DFT results

When TaBO4 in I41/amd is calculated with HSE06, the calculated direct band gap is 5.29 eV and the calculated SOC-corrected band gap is 5.25 eV. When LiCaAs in Pnma is calculated with HSE06, the calculated direct band gap is 1.83 eV, the calculated SOC-corrected band gap is 1.77 eV, the ρ_calc is 3.29 g/cm^3 and the energy relative to competing phases is -81 meV per atom. When ordered HfSe1.5S1.5 in Pm, no. 6 is calculated with HSE06, the calculated direct band gap is 1.37 eV. When Na2MgSnS4 in I-4 is calculated with HSE06, the calculated direct band gap is 3.44 eV. When Ag2GeHgTe4 in I-42m, no. 121 is calculated with HSE06, the calculated direct band gap is 0.23 eV and the calculated SOC-corrected band gap is 0.00 eV. Measurements on CaFeSi2O6 (C2/c) find a density of 3.55 g/cm³ (hedenbergite (monoclinic pyroxene)). We ran HSE06 on CaFeSi2O6 in C2/c and found that its calculated direct band gap is 3.63 eV, its ρ_calc is 3.62 g/cm^3 and its energy relative to competing phases is 7 meV per atom. We ran r2SCAN on O3-NaO2V and found that its calculated direct band gap is 0.72 eV. When LaMnO(AsO4) in P-1 is calculated with HSE06, the calculated direct band gap is 3.62 eV and the calculated SOC-corrected band gap is 3.57 eV.